Computed values

Q: What does r2SCAN+rVV10 with HSE06 band edges give for the NiAl(110)/monoclinic Ga2O3(100) contact (remark: this method failed a lab check: a barrier's change between two metals on one substrate)?
A: The Schottky barrier height for electrons is 0.09 eV and the Schottky barrier height for holes is 4.08 eV.

Q: What does r2SCAN+rVV10 give for the Au(110)/SnSe2 monolayer junction?
A: The unrelaxed interfacial cleavage energy is 0.989 J m⁻², the interlayer distance is 2.278 Å, the contact work function is 5.052 eV and the vacuum level change (sheet-covered minus bare surface) is 0.011 eV.

Task: estimate the r2SCAN+rVV10 result for a Pt3Sn(111) coating on corundum-structured Ga2O3(0001).
Answer: interfacial distance 2.08 Å

Task: estimate the DFT-HSE06 result for AlP(110) with a GaAs(110) overlayer (remark: this method missed its lab check).
Answer: conduction band offset E_c(GaAs) − E_c(AlP) 0.16 eV